Compound & Space group & System & Functional & Remark & Result & experiment \\
\hline
VC (vanadium(IV) carbide) & P$\bar{6}$m2 & biaxially strained by -1% in the (0001) plane & PBEsol & - & lattice constant a 2.778 angstrom; lattice constant c 2.667 angstrom; crystallographic density D$_{x}$ 5.865 g/cm3; nearest-neighbor distance averaged over all atoms 2.086 angstrom; shortest bond length from C to its first coordination sphere 2.086 angstrom; longest center-to-vertex distance in the C coordination polyhedron 2.086 angstrom & unstrained VC (NaCl type, Fm-3m): density 5.65 g/cm³ \\
AlBN$_{2}$ & P$\bar{6}$m2 & under 2 GPa pressure & PBE+D3(BJ) & - & atomic volume 11.4 Å³ per atom & - \\
CHfNNb & R3m & - & r²SCAN & - & lattice constant a 3.182 angstrom; lattice constant c 15.70 angstrom; crystallographic density D$_{x}$ 10.76 g/cm3; nearest-neighbor distance averaged over all atoms 2.238 angstrom; shortest bond length from N to its first coordination sphere 2.270 angstrom; longest center-to-vertex distance in the N coordination polyhedron 2.289 angstrom & - \\
cubic germanium(II) telluride & Fm$\bar{3}$m & - & PBE0 & doubtful: the step to a band edge, which was taken from another method's bands, may not hold here & calculated lowest direct band-gap energy E$_{dir}$ 1.012 eV & - \\
Cd3CoSe2S2 & Amm2 & spins alternating (100) planes & PBE & - & calculated E$_{g}$ 0.52 eV & - \\
Fe$_{3}$Zn & Pm$\bar{3}$m & - & PBEsol & - & bulk modulus K 140 GPa & - \\
CHf$_{2}$N$_{2}$Zr & C2 & biaxially strained by -2.4% in the (001) plane & PBE & - & lattice constant a 5.486 angstrom; unit-cell edge length b 9.523 angstrom; lattice constant c 5.692 angstrom; crystallographic density D$_{x}$ 11.51 g/cm3; nearest-neighbor distance averaged over all atoms 2.253 angstrom; shortest bond length from Hf to its first coordination sphere 2.242 angstrom & - \\
aktashite (As$_{4}$Cu$_{6}$Hg$_{3}$S$_{12}$) & - & uniaxially strained by +1% along [0001] & PBE & doubtful: the gap is so narrow that the bands may be inverted & electron effective mass m* 0.08 m0 & - \\
α-nickel sulphide & P6$_{3}$/mmc & uniaxially strained by -0.75% along [1$\bar{1}$00] & PBE & - & density of electronic states g(E) within roughly 0.2 eV on either side of the Fermi level 0.661 states/eV per atom; average Fermi velocity 3.306 10⁵ m/s; energy relative to the unstrained structure 0.132 meV per atom; uniaxial normal stress (compression negative) -0.514 GPa & - \\
AlSb$_{2}$Tl & P$\bar{4}$m2 & - & PBEsol & - & lowest optical phonon frequency at Γ (imaginary shown as negative) 34.52 cm-1 & - \\
InSiZr$_{2}$ & P6$_{3}$/mmc & - & MACE-MPA-0 (machine-learned potential) & - & bulk modulus K 96 GPa & - \\
CuAu-ordered In$_{0.5}$Ga$_{0.5}$P & - & - & GW (G0W0@PBEsol) & - & calculated lowest direct band-gap energy E$_{dir}$ 1.676 eV & In0.5Ga0.5P (alloy, F-43m): band gap 1.9 eV (298 K, direct, random alloy (disordered Ga/In)) \\